Formula, Space group, System, Functional, "Shortest B-N distance (among the unstrained crystal's neighbours, at the highest stress) [Å]", "Longest B-N distance (among the unstrained crystal's neighbours, at the highest stress) [Å]"
hexagonal boron nitride (BN), P6_3/mmc, "layered hexagonal polymorph, sheared along [1-100] on (0001) planes, other stresses relaxed", r2SCAN+rVV10, 1.44, 1.44